First-principles data

Formula, Space group, System, Method, Remark, Result, lab value
tetragonal Na₂MgGeTe₄, "I4̄, no. 82", -, r2SCAN, doubtful: it relaxed to a cell whose proportions differ from the given one's by over 8%, static dielectric constant 9, -
orthorhombic tungsten triselenide (WSe₃), "Pbcm, no. 57", -, PBEsol, -, elastic Debye temperature 96.95 K, -
triclinic Ag₂Ga₂SeSTe₂, "P1, no. 1", -, PBEsol, -, volume 26 Å³ per atom, -
Na3BrF2, P-3m1, -, HSE06, -, density 3.074 g/cm³; mean distance to the nearest neighbour 2.507 Å; lattice constant a 3.628 Å; lattice constant c 8.853 Å; mean distance from the Br site to its 6 nearest neighbours 2.842 Å, -
TiPd7, I4/mmm, +2.4% biaxial strain in the (100) plane, PET-OMAD-S (machine-learned potential), -, "energy relative to the unstrained cell 9.267 meV/atom; mean in-plane stress, positive in tension 4.083 GPa", -
cubic RuIrGa₂ intermetallic, "Fm3̄m, no. 225", -, PBEsol+DMFT, -, largest lasting moment of a d shell in the paramagnet 0.059 μB; largest instantaneous moment of a d shell 1.420 μB; mass enhancement of the quasiparticles 1.084, -
monoclinic niobium titanium molybdenum silicide (NbTiMo₂Si₄), "Pm, no. 6", -, r²SCAN+rVV10, doubtful: it includes the strain energy of another functional's geometry, formation energy -0.5 eV per atom, -
MnN, I4/mmm, -, optB88-vdW, -, density of states within about 0.4 eV of the Fermi level 0.554 states/eV per atom; largest spin moment on one atom 2.994 μB, "MnN (θ, tetragonally distorted rocksalt, I4/mmm): ordered moment = 3.3 μB (for Mn, 298 K, neutron powder diffraction)"